DFT results

| crystal | symmetry | system | functional | result |
|---|---|---|---|---|
| tetragonal Mg<sub>2</sub>AuIn | P4/mmm, no. 123 | neutral interstitial B atom, vs. pure elements, 32 atoms/cell | PBEsol | formation enthalpy 2.18 eV |
| rhombohedral HgIn<sub>4</sub>As<sub>4</sub>Se | R3m, no. 160 | - | r2SCAN | cell parameter a 4.327 Å; unit-cell parameter c 53.14 Å |
| hexagonal Mn<sub>2</sub>Ge | P6<sub>3</sub>/mmc, no. 194 | Ag atom occupying a Mn lattice site (11-fold site), 4.17% Ag doping | r2SCAN | mean density of states in a window of roughly ±0.4 eV centred on E<sub>F</sub> 0.564 states/eV per atom; spin polarization near the Fermi level -31.41 %; total magnetization of the cell 76.98 Bohr magnetons; largest local spin magnetic moment μ<sub>spin</sub> 3.679 Bohr magnetons |
| NbW2S3Te3 | Cm | N substituting for S (site 2 of 3), 1 in 9 | HISS | mean density of states in a window of roughly ±0.4 eV centred on E<sub>F</sub> 0.266 states/eV per atom |
| tetragonal HfNi<sub>6</sub>Sb | P4/mmm, no. 123 | neutral Sb vacancy, vs. pure elements, 32 atoms/cell | r2SCAN+rVV10 | formation enthalpy 2.58 eV |
| trigonal Ba<sub>2</sub>PdSn<sub>6</sub> | P-3m1, no. 164 | (10-10) surface, 17.8-Å-thick slab | r2SCAN | workfunction 2.96 eV |
| Mg2LaZn2 | I4/mmm | (100) surface, 8.6 Å film | r2SCAN | E<sub>surf</sub> 0.98 J/m² |
| monoclinic ThBrCl | P2<sub>1</sub>/m, no. 11 | 2D form, 1L | r2SCAN+D3(BJ) | mean density of states in a window of roughly ±0.2 eV centred on E<sub>F</sub> 0.438 states/eV per atom |